[HSE06, with r²SCAN's spin-orbit correction] bismuth indium sulfide (BiIn3S6) in P21/m: theoretical band gap energy E_g of the photodiode material = 2.01 eV
[HSE06, without spin-orbit coupling] dysprosium aluminum sulfide (Dy9Al5S21) in R3, wavelength: 270, thickness: 2000, diameter: 80, bias: 5, gap: HSE06, bands: semilocal (remark: 4f levels left out): theoretical band gap energy E_g of the photodiode material = 3.31 eV
[HSE06, with r²SCAN's spin-orbit correction] K4TeO4 in P-1: theoretical band gap energy E_g of the photodiode material = 3.08 eV
[HSE06, with r²SCAN's spin-orbit correction] alpha-quartz-type gallium orthoarsenate in P3121: theoretical band gap energy E_g of the photodiode material = 5.41 eV
[HSE06, with r²SCAN's spin-orbit correction] ZrSeS in P21/m, wavelength: 780, thickness: 2000, diameter: 20, bias: 3, gap: HSE06, bands: semilocal: theoretical band gap energy E_g of the photodiode material = 1.20 eV
[HSE06, with r²SCAN's spin-orbit correction] wolframite-type magnesium tungsten oxide in P2/c: theoretical band gap energy E_g of the photodiode material = 4.86 eV
[HSE06, with r²SCAN's spin-orbit correction] ZrGeTe4 in Cmc21, wavelength: 940, thickness: 600, diameter: 5, bias: 1.2, gap: HSE06, bands: hse06: theoretical band gap energy E_g of the photodiode material = 0.65 eV
[HSE06, with r²SCAN's spin-orbit correction] Ga4GeSb2Te in I-4, wavelength: 940, thickness: 600, diameter: 5, bias: 1.2, gap: HSE06, bands: hse06: theoretical band gap energy E_g of the photodiode material = 0.65 eV